{"compound": "CaV4O9", "space_group": "P4/n", "method": "DFT-HSE06", "formation energy [eV per atom]": -2.77}
{"compound": "tetragonal perovskite PbVO3", "method": "r²SCAN+U", "formation energy [eV per atom]": -2.06}
{"compound": "MnZnSb", "space_group": "P21/m", "method": "DFT-r2SCAN", "formation energy [eV per atom]": -0.13}
{"compound": "LaAsP4", "space_group": "P21/m", "method": "r²SCAN+rVV10", "formation energy [eV per atom]": -0.67}
{"compound": "ordered Mg0.5Cd0.5Se", "space_group": "P-4m2", "method": "r²SCAN+rVV10", "formation energy [eV per atom]": -1.09}
{"compound": "NiCrTiS4", "space_group": "Imma", "method": "DFT-r2SCAN", "formation energy [eV per atom]": -1.12}
{"compound": "Au4Sb2O5", "space_group": "Pnna", "method": "DFT-r2SCAN", "formation energy [eV per atom]": -0.56}
{"compound": "ordered ZnSn0.5Ge0.5P2", "space_group": "I-4", "method": "DFT-r2SCAN", "formation energy [eV per atom]": -0.28}
{"compound": "Ni2AlO4", "space_group": "Fd-3m", "method": "DFT-r2SCAN", "formation energy [eV per atom]": -1.86}
{"compound": "Y3VO6", "space_group": "Cmc21", "method": "r²SCAN+U", "formation energy [eV per atom]": -3.55}
{"compound": "ScCu4Sn", "space_group": "F-43m", "method": "DFT-r2SCAN", "formation energy [eV per atom]": -0.20}
{"compound": "Ti3Zn2Ga", "space_group": "P4/mmm", "method": "DFT-r2SCAN", "formation energy [eV per atom]": -0.35}
{"compound": "CdCr2SeS3", "space_group": "Imm2", "method": "DFT-r2SCAN", "formation energy [eV per atom]": -0.96}
{"compound": "Th3Ni2B2C3", "space_group": "I4/mmm", "method": "DFT-r2SCAN", "formation energy [eV per atom]": -0.54}
{"compound": "Ti3ZnC2 MAX phase", "method": "DFT-r2SCAN", "formation energy [eV per atom]": -0.77}
{"compound": "HfCu4Si2", "space_group": "P42/mnm", "method": "DFT-r2SCAN", "formation energy [eV per atom]": -0.33}